DFT results

Mo substituting for Si at the (110) twin boundary in MnP-type NiSi, one solute atom per 0.68 nm² / RPBE (remark: not checked against measurements) / E_seg at the most stable segregation site, relative to a substitutional site in bulk NiSi (negative if bound) -1.30 eV